{"formula": "La4Au2Zn3Ag3", "sg": "Fmm2", "xc": "r2SCAN", "average distance between Zn and its 3 nearest neighbours [Å]": 2.668}